Relaxed structures from a DFT study of Re on Ga's site in Ga7AlAs8 (F-43m)

They can include metastable forms and reference structures, such as a clean host or a free molecule. Learned potentials proposed many of the starting structures, and made any amorphous part.

A periodic cell (Al4As32Ga27Re, charge +4), relaxed in r2SCAN with forces of up to 0.21 eV/Å left:
64
Lattice="0 11.3396 0 -11.3396 0 0 0 0 11.3396" pbc="T T T"
Ga -5.649 5.69 0.004
Al -0.013 5.665 0.01
Al -5.674 11.327 0.01
Re -0.033 11.309 0.022
Ga -8.435 2.905 0.077
Ga -2.856 8.482 0.05
As -7.07 1.411 1.421
As -1.388 1.392 1.38
As -4.249 4.243 1.419
As -9.928 4.27 1.421
As -7.097 7.091 1.419
As -1.433 7.06 1.428
As -4.28 9.906 1.427
As -9.948 9.953 1.38
Ga -5.667 2.855 2.835
Ga -8.484 5.672 2.835
Ga -8.476 0.057 2.865
Ga -11.283 2.864 2.865
Ga -2.853 5.675 2.85
Ga -5.665 8.487 2.85
Ga -0.054 8.483 2.852
Ga -2.858 11.285 2.851
As -4.245 1.431 4.243
As -1.421 4.242 4.245
As -7.082 4.257 4.244
As -9.908 7.094 4.243
As -7.098 9.918 4.245
As -9.944 1.396 4.269
As -4.272 7.068 4.269
As -1.434 9.907 4.273
Ga -8.495 2.845 5.631
Ga -0.009 5.692 5.648
Ga -5.648 11.332 5.648
Ga -2.836 2.855 5.665
Al -5.681 5.659 5.676
Ga -8.485 8.503 5.665
Ga -2.853 8.487 5.662
Al -0.014 11.326 5.669
As -7.096 1.436 7.089
As -1.423 1.411 7.067
As -9.904 4.244 7.089
As -4.25 4.255 7.077
As -7.084 7.09 7.078
As -1.424 7.092 7.095
As -9.928 9.918 7.067
As -4.248 9.916 7.094
Ga -0.077 2.904 8.432
Ga -8.435 11.264 8.433
Ga -2.87 0.058 8.473
Ga -5.637 2.845 8.49
Ga -8.495 5.703 8.49
Ga -2.84 5.67 8.48
Ga -11.281 8.471 8.472
Ga -5.669 8.501 8.48
As -4.276 1.397 9.938
As -7.095 4.245 9.898
As -1.424 4.27 9.923
As -9.943 7.064 9.938
As -4.247 7.093 9.904
As -7.069 9.916 9.923
As -1.39 9.95 9.942
As -10.027 1.314 10.027
Ga -2.871 2.865 11.276
Ga -8.475 8.47 11.277

A periodic cell (Al4As32Ga27Re, charge +2, atomic moments summing to 1.7 μB), relaxed in r2SCAN with forces of up to 0.11 eV/Å left:
64
Lattice="0 11.3396 0 -11.3396 0 0 0 0 11.3396" pbc="T T T"
Ga -8.483 2.857 0.045
Al -0.011 5.665 0.006
Ga -2.856 8.485 0.032
Al -5.675 11.329 0.006
Re -0.033 11.307 0.026
As -7.072 1.42 1.415
As -1.398 1.417 1.393
As -4.247 4.25 1.419
As -9.92 4.268 1.415
As -7.09 7.093 1.419
As -1.421 7.075 1.416
As -9.923 9.942 1.393
As -4.264 9.919 1.416
Ga -5.667 2.846 2.837
Ga -8.494 5.673 2.836
Ga -2.844 5.677 2.841
Ga -5.663 8.496 2.841
Ga -8.481 0.058 2.858
Ga -11.282 2.86 2.858
Ga -0.037 8.484 2.851
Ga -2.856 11.303 2.851
As -4.25 1.423 4.246
As -1.422 4.249 4.243
As -7.087 4.253 4.25
As -9.916 7.09 4.246
As -7.091 9.917 4.243
As -9.93 1.41 4.275
As -4.264 7.075 4.261
As -1.421 9.919 4.26
Ga -5.671 0.004 5.667
Ga -8.497 2.842 5.665
Ga -2.84 2.846 5.664
Ga -11.335 5.669 5.668
Al -5.677 5.663 5.673
Ga -8.494 8.5 5.664
Ga -2.844 8.496 5.659
Al -0.01 11.33 5.67
As -7.097 1.423 7.094
As -1.419 1.419 7.067
As -9.917 4.243 7.093
As -4.254 4.253 7.082
As -7.086 7.085 7.082
As -1.423 7.092 7.086
As -9.921 9.92 7.067
As -4.248 9.917 7.086
Ga -2.863 0.058 8.475
Ga -5.668 2.843 8.494
Ga -0.049 2.856 8.479
Ga -8.497 5.671 8.494
Ga -2.841 5.672 8.49
Ga -11.283 8.477 8.476
Ga -5.668 8.499 8.49
Ga -8.484 11.29 8.478
As -4.279 1.409 9.925
As -7.096 4.243 9.914
As -1.419 4.268 9.915
As -9.93 7.06 9.925
As -4.251 7.089 9.913
As -7.072 9.921 9.915
As -1.4 9.941 9.916
As -9.991 1.349 9.987
Ga -2.863 2.86 11.277
Ga -5.671 5.669 11.333
Ga -8.48 8.477 11.277

A periodic cell (Al4As32Ga27Re), relaxed in r2SCAN with forces of up to 0.15 eV/Å left:
64
Lattice="0 11.3396 0 -11.3396 0 0 0 0 11.3396" pbc="T T T"
Ga -8.503 2.838 0.005
Al -0.007 5.662 0.003
Ga -2.842 8.497 0.008
Al -5.678 11.333 0.003
Re -0.017 11.324 0.006
As -7.083 1.421 1.416
As -1.391 1.39 1.388
As -9.919 4.257 1.416
As -4.252 4.253 1.415
As -7.087 7.088 1.415
As -1.42 7.078 1.417
As -9.95 9.949 1.387
As -4.261 9.919 1.417
Ga -8.504 0.015 2.838
Ga -11.325 2.837 2.838
Ga -5.67 2.837 2.83
Ga -8.502 5.669 2.831
Ga -2.84 5.675 2.836
Ga -5.665 8.5 2.836
Ga -0.01 8.499 2.837
Ga -2.842 11.33 2.837
As -4.252 1.421 4.248
As -7.088 4.252 4.248
As -1.42 4.254 4.249
As -9.919 7.088 4.247
As -7.086 9.92 4.249
As -9.928 1.412 4.264
As -4.263 7.077 4.258
As -1.421 9.92 4.256
Ga -5.671 0.004 5.668
Ga -8.504 2.835 5.664
Ga -2.835 2.838 5.667
Ga -11.336 5.669 5.668
Al -5.677 5.663 5.671
Ga -8.502 8.504 5.666
Ga -2.84 8.501 5.659
Al -0.006 11.333 5.673
As -7.088 1.422 7.085
As -1.42 1.42 7.078
As -9.918 4.25 7.085
As -4.254 4.254 7.082
As -7.087 7.086 7.082
As -1.421 7.088 7.082
As -9.919 9.92 7.078
As -4.252 9.92 7.083
Ga -2.842 0.017 8.5
Ga -5.668 2.837 8.499
Ga -0.009 2.836 8.499
Ga -8.503 5.672 8.499
Ga -2.835 5.669 8.498
Ga -11.323 8.497 8.5
Ga -5.671 8.505 8.498
Ga -8.503 11.331 8.499
As -4.27 1.412 9.924
As -7.088 4.252 9.914
As -1.42 4.257 9.915
As -9.927 7.07 9.924
As -4.252 7.088 9.914
As -7.083 9.92 9.915
As -1.395 9.944 9.942
As -9.958 1.382 9.954
Ga -2.842 2.834 11.32
Ga -5.671 5.669 11.331
Ga -8.505 8.499 11.32

A periodic cell (Al4As32Ga27Re, charge -2), relaxed in r2SCAN with forces of up to 0.15 eV/Å left:
64
Lattice="0 11.3396 0 -11.3396 0 0 0 0 11.3396" pbc="T T T"
Ga -8.473 2.847 0.006
Ga -2.803 2.776 0.022
Al -0.007 5.653 0.005
Ga -8.557 8.515 0.023
Al -5.672 11.319 0.003
As -1.336 1.266 1.336
As -10.062 9.989 1.333
As -7.088 1.399 1.423
As -9.922 4.236 1.419
As -4.244 4.243 1.404
As -7.085 7.082 1.406
As -1.417 7.083 1.416
As -4.244 9.91 1.416
Ga -2.82 0.011 2.82
Ga -5.67 2.827 2.83
Ga -0.022 2.775 2.803
Ga -8.502 5.657 2.831
Ga -2.829 5.661 2.828
Ga -11.313 8.507 2.819
Ga -5.667 8.499 2.827
Ga -8.557 11.3 2.804
As -4.25 1.423 4.247
As -7.087 4.24 4.25
As -1.404 4.243 4.243
As -9.903 7.079 4.249
As -7.085 9.923 4.243
As -1.416 9.909 4.244
As -9.924 1.403 4.264
As -4.256 7.073 4.256
Ga -5.656 0.003 5.655
Ga -8.506 2.821 5.669
Ga -2.832 2.826 5.668
Ga -11.324 5.673 5.654
Al -5.67 5.654 5.67
Ga -8.501 8.497 5.669
Ga -2.828 8.499 5.668
Al -0.005 11.32 5.671
As -7.069 1.409 7.069
As -1.427 1.399 7.088
As -4.25 4.24 7.087
As -9.915 4.261 7.067
As -7.084 7.078 7.084
As -1.405 7.082 7.084
As -9.928 9.899 7.09
As -4.244 9.923 7.084
Ga -5.668 2.821 8.506
Ga -0.007 2.846 8.469
Ga -8.502 5.659 8.503
Ga -2.832 5.658 8.501
Ga -5.67 8.497 8.501
Ga -8.478 11.312 8.475
Ga -0.024 8.516 8.556
Ga -2.804 11.299 8.557
As -9.813 1.511 9.81
As -4.263 1.403 9.924
As -1.42 4.235 9.919
As -7.067 4.259 9.916
As -9.924 7.056 9.923
As -4.249 7.079 9.902
As -7.092 9.9 9.926
As -1.331 9.99 10.063
Re -11.207 0.12 11.21
Ga -5.655 5.673 11.326
Ga -2.819 8.508 11.312

A periodic cell (Al4As32Ga27Re, charge -1, atomic moments summing to 0.7 μB), relaxed in r2SCAN with forces of up to 0.10 eV/Å left:
64
Lattice="0 11.3396 0 -11.3396 0 0 0 0 11.3396" pbc="T T T"
Ga -2.827 2.806 0.003
Al -0.011 5.66 0.005
Ga -8.534 8.513 0.003
Al -5.68 11.329 0.005
As -1.379 1.33 1.377
As -7.092 1.415 1.417
As -9.924 4.247 1.417
As -4.251 4.249 1.412
As -7.091 7.089 1.412
As -1.422 7.084 1.418
As -4.255 9.918 1.418
As -10.01 9.96 1.376
Ga -2.838 0.003 2.834
Ga -5.673 2.832 2.831
Ga -0.005 2.807 2.822
Ga -8.508 5.667 2.831
Ga -2.836 5.67 2.833
Ga -11.337 8.501 2.834
Ga -5.669 8.504 2.833
Ga -8.533 11.335 2.822
As -7.09 4.25 4.248
As -1.415 4.249 4.247
As -7.091 9.925 4.246
As -9.929 1.411 4.268
As -4.257 1.423 4.253
As -9.917 7.082 4.253
As -4.263 7.077 4.258
As -1.423 9.917 4.251
Ga -5.667 0.005 5.662
Ga -8.506 2.834 5.667
Ga -2.835 2.833 5.669
Ga -11.335 5.673 5.662
Al -5.678 5.662 5.674
Ga -8.507 8.505 5.668
Ga -2.837 8.503 5.665
Al -0.011 11.329 5.675
As -7.078 1.419 7.074
As -1.421 1.416 7.088
As -4.252 4.25 7.086
As -9.92 4.261 7.075
As -7.09 7.088 7.086
As -1.416 7.088 7.086
As -9.924 9.919 7.088
As -4.252 9.924 7.086
Ga -8.494 0.004 8.489
Ga -11.337 2.846 8.489
Ga -5.671 2.833 8.502
Ga -8.506 5.669 8.502
Ga -2.835 5.667 8.504
Ga -5.673 8.505 8.504
Ga -0.006 8.513 8.527
Ga -2.827 11.333 8.527
As -9.902 1.439 9.896
As -4.271 1.41 9.925
As -1.423 4.246 9.92
As -7.079 4.261 9.916
As -9.93 7.068 9.925
As -4.257 7.082 9.913
As -7.094 9.918 9.92
As -1.38 9.96 10.004
Re -11.301 0.039 11.297
Ga -8.494 2.846 11.332
Ga -5.667 5.673 11.332
Ga -2.838 8.502 11.333

A periodic cell (Al4As32Ga27Re, charge +1, atomic moments summing to 0.9 μB), relaxed in r2SCAN with forces of up to 0.13 eV/Å left:
64
Lattice="0 11.3396 0 -11.3396 0 0 0 0 11.3396" pbc="T T T"
Ga -8.494 2.844 0.021
Al -0.007 5.662 0.002
Ga -2.847 8.491 0.02
Al -5.676 11.33 0.005
Re -0.015 11.308 0.02
As -7.076 1.421 1.412
As -1.39 1.413 1.379
As -9.921 4.259 1.416
As -4.247 4.254 1.419
As -7.094 7.089 1.417
As -1.419 7.076 1.416
As -9.946 9.934 1.405
As -4.261 9.918 1.416
Ga -8.491 0.043 2.848
Ga -11.312 2.846 2.845
Ga -5.667 2.84 2.831
Ga -8.501 5.668 2.835
Ga -2.841 5.679 2.84
Ga -5.667 8.498 2.836
Ga -2.842 11.315 2.839
Ga -0.022 8.483 2.852
As -4.245 1.422 4.243
As -7.085 4.251 4.248
As -1.42 4.254 4.247
As -7.093 9.916 4.245
As -9.93 1.413 4.269
As -9.918 7.083 4.252
As -4.266 7.078 4.26
As -1.419 9.918 4.259
Ga -5.67 0.005 5.665
Ga -8.5 2.84 5.665
Ga -2.836 2.843 5.665
Ga -11.336 5.665 5.67
Al -5.678 5.662 5.673
Ga -8.502 8.501 5.668
Ga -2.839 8.495 5.659
Al -0.007 11.332 5.673
As -7.093 1.424 7.091
As -1.417 1.423 7.072
As -9.918 4.249 7.086
As -4.255 4.252 7.082
As -7.085 7.088 7.084
As -1.419 7.086 7.083
As -9.922 9.92 7.078
As -4.247 9.916 7.083
Ga -2.854 0.044 8.483
Ga -5.665 2.837 8.499
Ga -0.022 2.845 8.49
Ga -8.498 5.669 8.495
Ga -2.839 5.67 8.493
Ga -11.313 8.491 8.492
Ga -5.668 8.504 8.496
Ga -8.495 11.315 8.492
As -4.273 1.408 9.927
As -7.091 4.246 9.913
As -1.419 4.263 9.912
As -9.928 7.066 9.921
As -4.25 7.087 9.914
As -7.079 9.922 9.914
As -1.4 9.949 9.929
As -9.986 1.378 9.967
Ga -2.853 2.852 11.295
Ga -5.672 5.668 11.333
Ga -8.495 8.49 11.297

A periodic cell (Al4As32Ga27Re, charge +1, atomic moments summing to 2.5 μB), relaxed in r2SCAN with forces of up to 0.11 eV/Å left:
64
Lattice="0 11.3396 0 -11.3396 0 0 0 0 11.3396" pbc="T T T"
Ga -8.476 2.864 0.009
Al -0.012 5.662 0.007
Ga -2.862 8.478 0.025
Al -5.678 11.328 0.007
As -7.083 1.421 1.41
As -1.416 1.364 1.412
As -4.25 4.244 1.418
As -9.919 4.257 1.41
As -7.095 7.09 1.419
As -1.425 7.074 1.421
As -9.976 9.924 1.412
As -4.266 9.915 1.421
Ga -8.498 0.037 2.842
Ga -11.303 2.841 2.842
Ga -5.672 2.836 2.836
Ga -8.504 5.668 2.836
Ga -2.844 5.67 2.84
Ga -5.669 8.496 2.84
Ga -0.028 8.477 2.858
Ga -2.863 11.312 2.858
As -1.423 4.245 4.246
As -7.087 4.253 4.247
As -7.095 9.916 4.246
As -9.93 1.409 4.271
As -4.259 1.421 4.255
As -9.919 7.081 4.255
As -4.266 7.074 4.261
As -1.426 9.914 4.261
Ga -5.669 0.006 5.666
Ga -8.498 2.842 5.662
Ga -2.84 2.836 5.668
Ga -11.333 5.671 5.666
Al -5.678 5.662 5.674
Ga -8.504 8.499 5.668
Ga -2.844 8.496 5.665
Al -0.012 11.327 5.672
As -7.08 1.428 7.076
As -1.413 1.421 7.078
As -9.912 4.26 7.076
As -4.251 4.253 7.082
As -7.087 7.089 7.082
As -1.423 7.091 7.091
As -9.919 9.927 7.078
As -4.249 9.917 7.091
Ga -2.844 0.037 8.494
Ga -5.665 2.842 8.494
Ga -0.011 2.864 8.469
Ga -8.497 5.674 8.495
Ga -2.84 5.668 8.499
Ga -11.303 8.496 8.494
Ga -5.672 8.499 8.499
Ga -8.476 11.329 8.469
As -9.915 1.425 9.909
As -4.275 1.409 9.926
As -7.081 4.258 9.91
As -1.413 4.256 9.912
As -9.931 7.065 9.926
As -4.259 7.081 9.914
As -7.084 9.927 9.912
As -1.416 9.924 9.971
Re -11.326 0.014 11.322
Ga -2.844 2.841 11.297
Ga -5.67 5.67 11.33
Ga -8.498 8.495 11.297

A periodic cell (Al4As32Ga27Re, charge +3, atomic moments summing to 1 μB), relaxed in r2SCAN with forces of up to 0.11 eV/Å left:
64
Lattice="0 11.3396 0 -11.3396 0 0 0 0 11.3396" pbc="T T T"
Al -0.007 5.668 0.003
Ga -2.847 8.492 0.035
Al -5.671 11.331 0.004
Re -0.025 11.317 0.017
Ga -8.457 2.878 0.057
As -7.07 1.416 1.412
As -1.398 1.409 1.385
As -4.249 4.241 1.411
As -9.923 4.269 1.411
As -7.101 7.091 1.412
As -1.428 7.071 1.416
As -9.934 9.943 1.386
As -4.272 9.912 1.417
Ga -5.669 2.849 2.833
Ga -8.49 5.67 2.835
Ga -2.843 5.677 2.84
Ga -5.663 8.496 2.841
Ga -0.03 8.482 2.848
Ga -2.856 11.305 2.847
Ga -8.481 0.057 2.853
Ga -11.288 2.86 2.851
As -4.252 1.426 4.241
As -1.421 4.247 4.238
As -7.085 4.254 4.245
As -9.917 7.087 4.243
As -7.097 9.92 4.239
As -9.933 1.411 4.263
As -4.268 7.074 4.253
As -1.425 9.915 4.251
Ga -5.662 0.001 5.659
Ga -8.494 2.846 5.657
Ga -2.838 2.853 5.658
Ga -11.338 5.674 5.662
Al -5.677 5.664 5.668
Ga -8.488 8.5 5.66
Ga -2.843 8.497 5.654
Al -0.004 11.335 5.663
As -7.096 1.429 7.087
As -1.423 1.418 7.059
As -9.915 4.244 7.087
As -4.253 4.257 7.077
As -7.084 7.087 7.078
As -1.421 7.095 7.078
As -9.923 9.918 7.061
As -4.246 9.921 7.08
Ga -2.859 0.056 8.468
Ga -5.644 2.841 8.493
Ga -0.059 2.877 8.461
Ga -8.498 5.689 8.492
Ga -2.834 5.677 8.481
Ga -11.288 8.481 8.469
Ga -5.664 8.506 8.481
Ga -8.455 11.279 8.458
As -4.274 1.401 9.923
As -7.1 4.239 9.896
As -1.423 4.275 9.911
As -9.94 7.066 9.92
As -4.249 7.093 9.901
As -7.065 9.918 9.912
As -1.391 9.95 9.912
As -10.003 1.341 9.968
Ga -2.86 2.864 11.268
Ga -5.655 5.685 11.334
Ga -8.478 8.479 11.267

A periodic cell (Al4As32Ga27Re, charge +4), relaxed in r2SCAN with forces of up to 0.15 eV/Å left:
64
Lattice="0 11.3396 0 -11.3396 0 0 0 0 11.3396" pbc="T T T"
As -7.063 1.419 1.419
As -1.388 1.458 1.448
As -4.255 4.24 1.427
As -7.092 7.087 1.396
As -1.412 7.111 1.415
As -9.933 9.909 1.427
As -4.241 9.932 1.395
As -10.006 4.156 1.515
Ga -5.662 2.837 2.833
Ga -2.861 5.723 2.778
Ga -5.635 8.531 2.839
Ga -0.005 8.512 2.835
Ga -8.468 11.315 2.777
Re -0.018 2.808 2.857
Ga -8.433 5.739 2.906
Ga -2.854 11.317 2.883
As -9.952 1.446 4.221
As -1.386 4.219 4.207
As -4.279 1.406 4.26
As -7.064 4.248 4.25
As -9.927 7.111 4.253
As -4.251 7.078 4.259
As -7.096 9.926 4.253
As -1.426 9.898 4.263
Ga -2.854 2.784 5.691
Ga -8.468 2.889 5.693
Ga -11.289 5.705 5.693
Al -5.67 5.687 5.675
Ga -8.482 8.51 5.677
Ga -2.847 8.508 5.678
Ga -5.667 11.325 5.683
Al -0.042 11.31 5.697
As -7.095 1.415 7.082
As -1.424 1.405 7.108
As -9.935 4.24 7.095
As -4.239 4.273 7.075
As -7.079 7.095 7.084
As -1.42 7.078 7.08
As -9.906 9.921 7.088
As -4.261 9.913 7.094
Ga -5.633 2.829 8.478
Ga -0.005 2.834 8.496
Ga -8.498 5.698 8.478
Ga -2.832 5.687 8.5
Ga -5.672 8.504 8.504
Ga -0.002 8.52 8.491
Ga -8.482 11.333 8.498
Ga -2.846 11.33 8.499
As -9.928 1.416 9.898
As -4.25 1.408 9.929
As -7.092 4.27 9.919
As -1.412 4.251 9.897
As -9.92 7.069 9.935
As -4.248 7.094 9.913
As -7.08 9.923 9.912
As -1.421 9.929 9.929
Ga -8.433 2.764 11.269
Ga -2.861 2.889 11.286
Ga -5.64 5.685 11.323
Al -0.058 5.704 11.303
Ga -8.497 8.528 11.308
Ga -2.833 8.509 11.32
Ga -11.288 11.315 11.306
Al -5.671 11.333 11.32

A periodic cell (Al4As32Ga27Re, charge +2, atomic moments summing to 1.7 μB), relaxed in r2SCAN with forces of up to 0.11 eV/Å left:
64
Lattice="0 11.3396 0 -11.3396 0 0 0 0 11.3396" pbc="T T T"
As -7.066 1.423 1.409
As -1.398 1.441 1.414
As -4.263 4.254 1.412
As -7.092 7.082 1.407
As -1.41 7.108 1.408
As -9.918 9.907 1.415
As -4.246 9.928 1.407
As -9.984 4.19 1.477
Ga -5.664 2.837 2.832
Ga -2.857 5.711 2.776
Ga -5.662 8.505 2.828
Ga -0.001 8.51 2.834
Ga -8.47 11.32 2.777
Re -0.027 2.803 2.863
Ga -8.479 5.696 2.876
Ga -2.853 11.319 2.868
As -9.924 1.434 4.234
As -7.067 4.258 4.246
As -1.396 4.252 4.225
As -9.918 7.106 4.25
As -4.263 1.417 4.25
As -4.249 7.083 4.26
As -7.087 9.926 4.255
As -1.414 9.913 4.252
Ga -2.853 2.8 5.689
Ga -8.47 2.89 5.689
Ga -11.283 5.698 5.691
Al -5.667 5.677 5.676
Ga -8.492 8.51 5.677
Ga -2.838 8.509 5.669
Ga -5.664 11.333 5.674
Al -0.032 11.315 5.693
As -7.086 1.412 7.081
As -1.414 1.416 7.094
As -9.918 4.253 7.101
As -4.245 4.261 7.08
As -7.081 7.09 7.086
As -1.419 7.087 7.079
As -9.914 9.923 7.085
As -4.253 9.919 7.088
Ga -2.838 -0.001 8.498
Ga -5.663 2.841 8.502
Ga -0.001 2.834 8.497
Ga -8.495 5.687 8.505
Ga -2.836 5.68 8.497
Ga -11.327 8.502 8.506
Ga -5.668 8.507 8.501
Ga -8.492 11.332 8.498
As -9.919 1.418 9.901
As -4.25 1.408 9.924
As -7.092 4.262 9.926
As -1.41 4.26 9.899
As -9.921 7.072 9.935
As -4.251 7.091 9.917
As -7.082 9.921 9.917
As -1.42 9.929 9.921
Ga -8.479 2.792 11.311
Ga -2.857 2.891 11.295
Ga -5.668 5.681 11.328
Al -0.041 5.682 11.325
Ga -8.495 8.502 11.321
Ga -2.836 8.511 11.328
Ga -11.284 11.317 11.31
Al -5.668 11.332 11.33

A periodic cell (Al4As32Ga27Re), relaxed in r2SCAN with forces of up to 0.12 eV/Å left:
64
Lattice="0 11.3396 0 -11.3396 0 0 0 0 11.3396" pbc="T T T"
Al -0.012 5.669 -0.001
As -7.079 1.418 1.409
As -1.387 1.449 1.444
As -9.951 4.225 1.443
As -4.256 4.257 1.411
As -7.084 7.091 1.409
As -1.415 7.095 1.41
As -9.915 9.916 1.411
As -4.247 9.929 1.408
Ga -8.5 0.001 2.821
Ga -2.837 -0.001 2.838
Ga -5.67 2.838 2.829
Re -0.002 2.822 2.843
Ga -8.498 5.674 2.836
Ga -2.836 5.676 2.822
Ga -11.335 8.506 2.831
Ga -5.661 8.505 2.827
As -9.952 1.436 4.234
As -1.386 4.222 4.218
As -7.08 4.258 4.249
As -7.082 9.923 4.249
As -1.415 9.919 4.249
As -4.259 1.417 4.251
As -9.915 7.092 4.251
As -4.253 7.084 4.256
Ga -5.666 -0.001 5.668
Ga -8.498 2.847 5.668
Ga -2.838 2.83 5.669
Ga -11.328 5.671 5.668
Al -5.671 5.669 5.668
Ga -8.499 8.507 5.667
Ga -2.832 8.507 5.664
Al -0.013 11.326 5.681
As -7.081 1.418 7.085
As -1.415 1.419 7.089
As -9.916 4.257 7.09
As -4.247 4.261 7.079
As -7.081 7.09 7.084
As -1.414 7.09 7.084
As -9.914 9.924 7.085
As -4.249 9.923 7.085
Ga -8.499 0.002 8.501
Ga -2.833 0.004 8.5
Ga -11.334 2.837 8.502
Ga -5.661 2.841 8.502
Ga -8.5 5.679 8.502
Ga -2.83 5.672 8.499
Ga -11.329 8.504 8.504
Ga -5.666 8.507 8.501
As -9.916 1.417 9.916
As -4.253 1.412 9.922
As -7.083 4.26 9.917
As -1.415 4.257 9.913
As -9.923 7.08 9.927
As -4.249 7.088 9.919
As -7.082 9.924 9.918
As -1.414 9.924 9.917
Al -5.67 -0.001 11.338
Ga -8.497 2.832 11.333
Ga -2.837 2.847 11.331
Ga -5.668 5.674 11.334
Ga -8.5 8.504 11.328
Ga -2.831 8.509 11.335
Ga -11.327 11.338 11.337

A periodic cell (Al4As32Ga27Re, atomic moments summing to 1.6 μB), relaxed in r2SCAN with forces of up to 0.13 eV/Å left:
64
Lattice="0 11.3396 0 -11.3396 0 0 0 0 11.3396" pbc="T T T"
Ga -2.832 2.84 0.002
Ga -2.831 8.503 0.003
Al -5.675 11.33 0.003
As -7.081 1.417 1.413
As -9.882 4.277 1.389
As -4.259 4.257 1.411
As -7.073 7.101 1.406
As -1.412 7.085 1.415
As -9.915 9.916 1.414
As -4.254 9.917 1.408
As -1.396 1.429 1.485
Ga -8.513 0.014 2.831
Ga -5.667 2.836 2.832
Re -11.314 2.876 2.79
Ga -8.473 5.691 2.832
Ga -2.831 5.665 2.831
Ga -5.66 8.508 2.827
Ga -0.001 8.506 2.831
Ga -2.848 11.322 2.841
As -9.996 1.439 4.231
As -1.393 4.182 4.238
As -9.914 7.09 4.243
As -7.085 9.926 4.249
As -4.256 1.415 4.253
As -7.081 4.255 4.251
As -4.258 7.078 4.257
As -1.421 9.912 4.252
Ga -8.511 2.838 5.656
Ga -2.848 2.827 5.685
Ga -11.314 5.67 5.666
Al -5.675 5.665 5.677
Ga -8.501 8.509 5.668
Ga -2.839 8.5 5.665
Ga -5.667 11.338 5.669
Al -0.026 11.326 5.681
As -7.085 1.418 7.082
As -1.422 1.415 7.095
As -9.915 4.254 7.092
As -4.254 4.26 7.09
As -7.086 7.091 7.083
As -1.418 7.082 7.08
As -9.919 9.926 7.08
As -4.252 9.919 7.089
Ga -8.502 0 8.498
Ga -2.839 0.003 8.508
Ga -5.66 2.842 8.499
Ga -0.001 2.836 8.501
Ga -8.5 5.681 8.503
Ga -2.831 5.666 8.504
Ga -11.326 8.509 8.499
Ga -5.67 8.505 8.503
As -9.914 1.426 9.918
As -4.258 1.41 9.93
As -7.072 4.262 9.905
As -1.412 4.253 9.921
As -9.924 7.087 9.92
As -4.245 7.09 9.918
As -7.087 9.925 9.916
As -1.418 9.928 9.926
Ga -11.313 0.002 11.338
Ga -8.471 2.836 11.315
Ga -5.667 5.679 11.329
Al -0.005 5.681 11.326
Ga -8.5 8.504 11.326

A periodic cell (Al4As32Ga27Re, charge -2), relaxed in r2SCAN with forces of up to 0.14 eV/Å left:
64
Lattice="0 11.3396 0 -11.3396 0 0 0 0 11.3396" pbc="T T T"
Ga -0.032 0.032 0.049
Ga -2.797 2.8 0.041
Ga -5.669 5.669 0
Al -5.675 11.336 0
As -9.787 4.377 1.287
As -7.085 1.408 1.42
As -4.245 4.259 1.407
As -7.063 7.111 1.41
As -1.418 7.084 1.416
As -9.912 9.926 1.411
As -4.243 9.927 1.393
As -1.318 1.517 1.558
Re -11.178 2.978 2.697
Ga -2.812 0.024 2.793
Ga -5.658 2.838 2.829
Ga -8.465 5.7 2.849
Ga -11.335 8.511 2.828
Ga -5.647 8.521 2.822
Ga -8.554 0.041 2.873
Ga -2.799 5.627 2.866
As -4.237 1.417 4.249
As -10.086 1.473 4.194
As -1.323 4.114 4.154
As -4.254 7.081 4.246
As -7.081 9.931 4.237
As -1.422 9.929 4.247
As -7.085 4.246 4.258
As -9.924 7.083 4.255
Ga -8.556 2.796 5.626
Ga -2.815 2.872 5.644
Ga -0.029 5.619 5.635
Ga -5.668 0.01 5.658
Al -0.007 -0.001 5.669
Al -5.676 5.667 5.67
Ga -8.501 8.507 5.659
Ga -2.832 8.5 5.657
As -7.082 1.432 7.075
As -1.423 1.42 7.079
As -9.911 4.257 7.084
As -4.243 4.276 7.08
As -7.087 7.09 7.085
As -1.405 7.089 7.075
As -9.908 9.933 7.074
As -4.246 9.929 7.079
Ga -8.501 0.009 8.5
Ga -2.832 0.011 8.51
Ga -11.335 2.839 8.497
Ga -5.647 2.848 8.485
Ga -8.508 5.673 8.508
Ga -2.826 5.672 8.504
Ga -11.324 8.518 8.487
Ga -5.663 8.511 8.498
As -9.925 1.41 9.925
As -4.255 1.423 9.927
As -7.061 4.26 9.896
As -1.419 4.251 9.924
As -9.928 7.101 9.907
As -4.249 7.088 9.92
As -7.089 9.923 9.918
As -1.404 9.931 9.916
Ga -8.464 2.816 11.304
Al -0.011 5.689 11.318
Ga -8.508 8.501 11.336
Ga -2.827 8.504 11.335
